Simulation summary

DFT (r2SCAN) run on matlockite-type SrBrF (P4/nmm) finished: rms displacement at 298 K (Sr, c) = 0.117 Å, rms displacement at 298 K (Sr, perpendicular to c) = 0.092 Å, rms displacement at 298 K (Br, c) = 0.119 Å, rms displacement at 298 K (Br, perpendicular to c) = 0.112 Å, rms displacement at 298 K (F, c) = 0.116 Å, rms displacement at 298 K (F, perpendicular to c) = 0.104 Å
r2SCAN+rVV10 run on BaGeSiS4 (P21/m) finished: rms displacement at 298 K (Si, a) = 0.113 Å, rms displacement at 298 K (Si, b) = 0.100 Å, rms displacement at 298 K (Si, c) = 0.108 Å, rms displacement at 298 K (S, a) = 0.132 Å, rms displacement at 298 K (S, b) = 0.123 Å, rms displacement at 298 K (S, c) = 0.121 Å
DFT (r2SCAN) run on orthorhombic Ti2Se (Pnnm) finished: rms displacement at 298 K (Ti, a) = 0.070 Å, rms displacement at 298 K (Ti, b) = 0.068 Å, rms displacement at 298 K (Ti, c) = 0.071 Å, rms displacement at 298 K (Se, a) = 0.065 Å, rms displacement at 298 K (Se, b) = 0.068 Å, rms displacement at 298 K (Se, c) = 0.063 Å
r2SCAN+U run on rhombohedral Ca3NiMnO6 (R-3c) finished: rms displacement at 298 K (Ca, c) = 0.074 Å, rms displacement at 298 K (Ca, perpendicular to c) = 0.074 Å, rms displacement at 298 K (Ni, c) = 0.063 Å, rms displacement at 298 K (Ni, perpendicular to c) = 0.081 Å, rms displacement at 298 K (Mn, c) = 0.054 Å, rms displacement at 298 K (Mn, perpendicular to c) = 0.056 Å
r2SCAN+rVV10 run on orthorhombic Ge2SeS (Pmc2_1) finished: rms displacement at 298 K (S, a) = 0.104 Å, rms displacement at 298 K (S, b) = 0.126 Å, rms displacement at 298 K (S, c) = 0.117 Å
r2SCAN+U+rVV10 run on monoclinic Al2TiBr8 (C2/c) finished: rms displacement at 298 K (Al, a) = 0.148 Å, rms displacement at 298 K (Al, b) = 0.161 Å, rms displacement at 298 K (Al, c) = 0.131 Å, rms displacement at 298 K (Ti, a) = 0.156 Å, rms displacement at 298 K (Ti, b) = 0.152 Å, rms displacement at 298 K (Ti, c) = 0.125 Å
DFT (r2SCAN) run on Sr2CoScPO3 (P4/nmm) finished: rms displacement at 298 K (P, c) = 0.082 Å, rms displacement at 298 K (P, perpendicular to c) = 0.072 Å, rms displacement at 298 K (O, c) = 0.114 Å, rms displacement at 298 K (O, perpendicular to c) = 0.113 Å
DFT (r2SCAN) run on YScO3 (Pnma) finished: rms displacement at 298 K (Y, a) = 0.063 Å, rms displacement at 298 K (Y, b) = 0.082 Å, rms displacement at 298 K (Y, c) = 0.071 Å, rms displacement at 298 K (Sc, a) = 0.061 Å, rms displacement at 298 K (Sc, b) = 0.063 Å, rms displacement at 298 K (Sc, c) = 0.063 Å